Calculated properties

Al diffusion along the Si-terminated 3C-SiC(111)/Cu(111) coincidence interface, matched at 13:9 surface cells, rotated by 13.9°, SiC strained by -1.4% and -1.4%
functional: RPBE
remark: the same calculation in r2SCAN missed its lab check; an idealized interface
activation energy including any defect formation (along [-101]): 1.52 eV
activation energy including any defect formation (along [1-21]): 1.52 eV
activation energy in the easiest direction minus the bulk's: -0.11 eV
activation energy in the easiest direction minus the bulk's, plus the segregation energy: -0.11 eV

amorphous oxide with a metal composition of In:Ga:Zn = 2:1:3, Zn atom (bonded to 4 O and 1 H; to 4 O without the defect; 1.78 Å from the defect) at interstitial H (charge -1; as H on metal; nearest metals Zn at 1.7 Å, Zn at 1.8 Å, Zn at 1.9 Å, Ga at 3.5 Å and In at 3.5 Å)
functional: HSE06 on r2SCAN geometries
remark: such values missed their lab check; a learned potential made the glass; usually not the lowest form at this charge; includes a lasting rearrangement of the glass
quadrupole coupling C_Q of ⁶⁷Zn: -14.7 MHz

RhCp(CO) adsorbed on Rh(100)
functional: RPBE//rev-vdW-DF2
remark: the same calculation in rev-vdW-DF2 missed its lab check; a ligand is bound by another atom than usual; an adsorbate's ring lies on the surface, and has nearly left its metal
formation energy (against Rh(s), CH4(g), H2O(g) and H2(g)): 7.52 eV

wurtzite aluminium nitride, vacant aluminum site complexed with a substitutional yttrium impurity at the aluminum site, charge -2, spin 1/2, about Cs symmetry, nucleus: Y with 4 N at 2.17 to 2.26 Å, part of the defect, 4.51 Å from the atom with the most spin
functional: HSE06
net spin on the atom (in its Voronoi cell): 0.002 electrons
net p spin on the atom (in its PAW sphere): 0.002 electrons